Calculated properties

N2 on the (111) surface of rhodium precovered with 3.0 PF3 species per nm², periodic surface cell of 1.01 square nanometres by optB88-vdW//rev-vdW-DF2 (remark: the same calculation in rev-vdW-DF2 missed its lab check on clean surfaces) -> chemisorption or physisorption energy (negative if bound) -0.68 eV, change in adsorption energy relative to the clean surface (positive = weaker binding) -0.05 eV
monoclinic ZrO2 (P21/c), Ga on Zr's site, charge 0, spin 1/2, about C1 symmetry, nucleus: Zr with 7 O at 2.05 to 2.29 Å, 2.29 Å from the atom with the most spin by DD-PBE0 on HSE06 geometries (remark: a lower, rearranged state exists; the isotropic part lacks core polarization) -> ⁹¹Zr anisotropic hyperfine coupling constant b (A∥ = a + 2b) 0.55 MHz
amorphous Ga-Zn mixed oxide with a molar Ga-to-Zn ratio of 5:1, O atom (bonded to 3 Ga; 2.76 Å from the defect) at an O vacancy (charge 0; the missing O was bonded to 3 Ga; nearest metals Ga at 1.6 Å, Ga at 1.6 Å, Ga at 2.9 Å, Zn at 3.7 Å and Ga at 3.7 Å) by HSE06 on r2SCAN geometries (remark: such values missed their lab check; a learned potential made the glass) -> electric quadrupole coupling constant C_Q of the O-17 nucleus 5.63 MHz
am-HfO2 with a surface OH concentration of 6.7 per nm², C atom (in C4H10AlO; bonded to 3 H and Al) of the adsorbed product of the step O-H* + AlMe2(OiPr) → O-AlMe(OiPr)* + CH4, θ = 0.84 nm⁻² by r2SCAN ΔSCF on r2SCAN+rVV10 geometries (remark: not checked against measurements; one small patch, and a learned potential made the glass; the product may have lower forms) -> C 1s photoelectron binding-energy shift ΔE_b, taking C bonded to 3 H and Al in gaseous Me2Al(O-i-Pr) as zero -1.40 eV, initial-state part of the C 1s shift (relative to C bonded to 3 H and Al in gaseous AlMe2(OiPr)) -0.49 eV, core-hole screening (final-state) term of the C 1s binding energy shift w.r.t. C with 3 H and one Al neighbors in gas-phase DMAI -0.91 eV
V_As near the interface of Al2O3 with cation-terminated In0.5Ga0.5As(001), 7.9 Å from interface 1 toward the In0.5Ga0.5As bulk, top cation-terminated (001) In0.5Ga0.5As/Al2O3 boundary, bonds to 2 Ga + 2 In by HISS (remark: one site in one model; not converged with the cell's size; the same calculation in HSE06 missed its lab check) -> U_eff = E(q+1) + E(q−1) − 2E(q) at q = 0 -0.03 eV, U_eff = E(q+1) + E(q−1) − 2E(q) at q = -1 0.46 eV
low quartz SiO2(10-10) with 7.6 vicinal silanols per square nanometre, etch step (*O)3Si(OH) + H2O(g) + H2O(g) → (*O)2Si(OH)2 + *OH + H2O(g) (H2O breaking the Si-O back bond, with a second H2O as the proton's relay), lateral cell size: 1.31 nm² by HSE06-D3(BJ)//r2SCAN+rVV10 with a ωB97M-V cluster correction (remark: not checked against measurements) -> E_coads (both molecules before reaction, negative when bound) -1.24 eV, reaction energy ΔE_r (free reactants → free products) 1.86 eV, energy change on forming the adsorbed products from the separated reactants 1.13 eV
gas-phase abstraction Si(CH3)3(N(CH3)2) + Br → Si(CH2)(CH3)2(N(CH3)2) + HBr by PW6B95-D3(BJ)//ωB97X-D3(BJ) -> ΔH_r(T = 298 K) 58.4 kJ mol⁻¹
polar orthorhombic (Pca21) Hf0.5Zr0.5O2 with Sr on 3.12% of the cation sites and compensating vacancies on 1.56% of the O sites, (111)-oriented film at -2% epitaxial strain, biaxial, one Zr16Hf15SrO63 special quasirandom structure, uniform switching through the Pbcm phase, oxygen ions passing through the cation planes by GGA-PBEsol (remark: the same calculation in r2SCAN+rVV10 missed its lab check; real films switch at far lower fields) -> intrinsic E_c from the steepest slope of the path (forward) 16.6 MV/cm, ideal coercive field from the steepest point of the switching energy profile, backward 19.4 MV/cm
splitting of surface-bound SiH2Cl2 into adsorbed SiHCl2 and one hydrogen adatom on the silicon-terminated (110) face of Mo3Si precovered with 7.4 bromine atoms per square nanometer, periodic surface cell of 1.35 square nanometres by optB88-vdW//rev-vdW-DF2 (remark: not checked against measurements; an adsorbed state may be short-lived) -> ΔE_r (each adsorbed species calculated separately) 1.09 eV
Mo substituting for Cu at the Σ5 (310)[001] symmetric tilt grain boundary in θ-CuAl2, with 1.1 solute atoms per square nanometre by GGA-PBEsol (remark: not checked against measurements; may include another fault beside the boundary; a lower, rearranged form isn't counted) -> minimum E_seg with respect to an equivalent bulk CuAl2 site (negative if bound) 0.03 eV
rutile SnO2 (P42/mnm), Zn_{Sn}, charge +1, spin 3/2, about Cs symmetry, nucleus: Sn with 6 O at 2.02 to 2.18 Å, 3.7 Å from the atom with the most spin, mean of 2 alike by r2SCAN on HSE06 geometries (remark: a lower, rearranged state exists) -> Voronoi atomic spin population ρ -0.007 electrons
Si(111) with a full monolayer of Cl, one bound to each top Si atom, C atom (in CH3; bonded to 3 H, and to Si of the surface) of reacted AlMe2(OiPr) (split into C4H10AlClO (with Cl from the slab, with no bond to the surface) and CH3 (on Si)), θ = 0.87 nm⁻² by PBEsol ΔSCF on r2SCAN+rVV10 geometries (remark: its lab check passed, but had no case like this; other products may be lower) -> C 1s core ionization energy (relative to the vacuum level of the surface with no adsorbate, calibrated using one experimental peak) 288.89 eV
amorphous multicomponent oxide with In, Ga and Zn cations in a mole ratio of 1:4:1, 12 Zn atoms, quenched sample no. 4, free of defects by r²SCAN (remark: such values missed their lab check; a learned potential made the glass) -> average absolute nuclear quadrupole coupling constant C_Q of ⁶⁷Zn across all sites 26.2 MHz, average magnitude of C_Q(⁶⁷Zn) for the 8 Zn atoms bonded to 4 O 25.4 MHz, average magnitude of C_Q(⁶⁷Zn) for the 3 Zn atoms bonded to 5 O 21.0 MHz
Mg-doped rock-salt SrO (1 Mg replacing Sr in 16 formula units), unstressed R3m cell, pseudocubic setting a ≤ b ≤ c, monodomain, constant strain, 0 K by GGA-PBEsol (remark: the same calculation in r2SCAN+rVV10 missed its lab check) -> ⟨ε_s⟩ 18.5, ε_a(0) 18.5, total (electronic + ionic) dielectric constant along b 18.5, static k value in the c direction 18.5
SiO2 on the polar faces of Al0.25Ga0.75N, Ga atom (bonded to 3 N at 2.17 to 2.27 Å; 0.0 Å from the defect's centre; 0.2 Å into the Al0.25Ga0.75N from the interface at the metal face (0001) of Al0.25Ga0.75N) at a Ga dangling bond (backed by three N) (charge -1; 0.2 Å into the Al0.25Ga0.75N from the interface at the metal face (0001) of Al0.25Ga0.75N) in a stack by PBEsol ΔSCF on HSE06 geometries (remark: atoms' shifts narrowly missed their lab check; one small model of the interface) -> ΔBE(Ga 2p) vs. the interior average of defect-free Al0.25Ga0.75N -1.63 eV, Ga 2p ΔBE (initial-state part, ref. mean BE inside Al0.25Ga0.75N without the defect) -1.43 eV, total Ga 2p BE shift minus its initial-state part (ref. mean line inside defect-free Al0.25Ga0.75N) -0.20 eV
amorphous Ga-Zn mixed oxide with a molar Ga-to-Zn ratio of 1:1, O atom (bonded to 2 Ga and 2 Zn at 1.91 to 2.25 Å), quenched sample no. 8, free of defects by HSE06 on r2SCAN geometries (remark: such values missed their lab check; a learned potential made the glass) -> electric quadrupole coupling constant C_Q of the O-17 nucleus 3.86 MHz